Simulation summary

[harmonic transition-state theory on RPBE//rev-vdW-DF2] the reaction Ru(PhEt)(chd)* → Ru(chd)* + PhEt* on Ru(0001) precovered with 3.8 NH per nm², 1.59 nm² cell, PhEt: ethylbenzene, chd: 1,3-cyclohexadiene (remark: may be too fast, as any rise to the separated fragments isn't counted; the reactant is unbound in this method, so this means little): log10 of the forward rate constant in s⁻¹ (200 °C) = -0.3, log10 of the forward rate constant in s⁻¹ (300 °C) = 2.0, log10 of the forward rate constant in s⁻¹ (400 °C) = 3.6
[harmonic transition-state theory on r²SCAN+rVV10//rev-vdW-DF2] reaction TiCpCl3* → Ti(cyclo[CCHCHCHCH])Cl3* + H* on Si-terminated C54-TiSi2(111) precovered with 3.3 (Cp) per nm², supercell area of 1.82 nm² (remark: the same calculation in rev-vdW-DF2 missed its lab check on clean surfaces' barriers; a lower path may have been missed; may be too fast, as any rise to the separated fragments isn't counted): log10 of the forward rate constant in s⁻¹ (200 °C) = -5.5, log10 of the forward rate constant in s⁻¹ (300 °C) = -2.5, log10 of the forward rate constant in s⁻¹ (400 °C) = -0.4, log10 of the reaction probability per collision from the gas (300 °C, if the layer doesn't block it) = -14.4